First-principles data

delafossite LuAgO2 (R-3m) by DD-RSH-CAM with spin-orbit coupling => calculated energy gap 4.38 eV
RbTaF6 (R-3) by HSE06 => calculated direct band gap 8.63 eV
GdAlSi (I4_1md) by r2SCAN => density 5.70 g/cm³, energy relative to competing phases -43 meV atom⁻¹, E_coh per atom 4.76 eV atom⁻¹, electronic density of states at the Fermi level N(E_F) 0.08 per eV per atom
CsGdSnS4 (P2_1) by r2SCAN+rVV10 => volume per atom 29.2 Å³ per atom